Formula; Symmetry; Method; Result
orthorhombic LaRhGe2; No. 71; DFT (r2SCAN); "electrons per atom (filled shells, La 5d) 2.2; band centre from the Fermi level (filled shells, La 5d) -2.62 eV; electrons per atom (filled shells, La 4f) 0.2; band centre from the Fermi level (filled shells, La 4f) -1.74 eV; electrons per atom (filled shells, Rh 4d) 8.3; band centre from the Fermi level (filled shells, Rh 4d) -2.57 eV"
hexagonal MgZr5Al3; No. 193; DFT (r2SCAN); "colour CIELAB (L*) 78; colour CIELAB (a*) -3; colour CIELAB (b*) 1; colour CIELAB (C*) 3"
orthorhombic SrMg2Ga; No. 63; DFT (r2SCAN); calculated band gap 0.00 eV
rhombohedral Ca2RuAl3; No. 166; DFT (r2SCAN); "colour CIELAB (L*) 80; colour CIELAB (a*) -1; colour CIELAB (b*) 1; colour CIELAB (C*) 1"